DFT results

r²SCAN ΔSCF gives the Mg-vacancy pair (Mg(Ga)–Va(P)) in cubic GaP (charge 0, atom: P with 3 Ga at 2.33 to 2.34 Å and 1 Mg at 2.49 Å, 2.5 Å from the defect) (remark: such values missed their lab check, which had only other elements; one k-point can split like atoms by about 0.3 eV) an EB(P 2p) − EB(P 2p, perfect crystal) of -0.58 eV, an initial-state contribution to the P 2p core-level shift relative to the perfect crystal of -0.64 eV and a final-state contribution to the P 2p core-level shift relative to the perfect crystal of 0.06 eV.

r²SCAN ΔSCF gives Os on In's site in zinc-blende InP (F-43m) (charge +1, atom: P with 1 Os at 2.27 Å and 3 In at 2.64 Å, 2.3 Å from the defect) (remark: such values missed their lab check, which had only other elements; one k-point can split like atoms by about 0.3 eV) an EB(P 2p) − EB(P 2p, perfect crystal) of 0.66 eV, an initial-state contribution to the P 2p core-level shift relative to the perfect crystal of 0.74 eV and a final-state contribution to the P 2p core-level shift relative to the perfect crystal of -0.08 eV.

PBEsol ΔSCF on r²SCAN geometries predicts that P on Si's site next to S on C's site in 4H-SiC (P63mc) (4H polytype, charge +1, on the Si site with 4 C at 1.88 to 1.89 Å and the C site with 4 Si at 1.88 to 1.90 Å, atom: P with 3 C at 1.81 Å and 3 Si at 2.47 to 2.48 Å, part of the defect) (remark: such values missed their lab check, which had only other elements) has a P 2p core-level shift with respect to P_Si in the +1 charge state of -1.60 eV.

PBEsol ΔSCF on r²SCAN geometries gives Cl on Te's site next to P on Te's site in zinc-blende CdTe (F-43m) (charge 0, atom: P with 4 Cd at 2.47 to 2.53 Å, part of the defect) (remark: such values missed their lab check, which had only other elements) a P 2p core-level shift with respect to P_Te in the -1 charge state of 0.33 eV.

r²SCAN ΔSCF predicts that the La-P pair (La(Hf)–P(Si)) in zircon-type HfSiO₄ (charge -2, atom: P with 3 O at 1.57 Å and 1 Si at 2.30 Å, part of the defect) (remark: such values missed their lab check, which had only other elements) has a P 2p core-level shift with respect to P_Si in the +1 charge state of -3.18 eV, a P 2p initial-state CLS vs. P_Si (q = +1) of -2.88 eV and a final-state screening term in ΔEB(P 2p) relative to P_Si(q = +1) of -0.30 eV.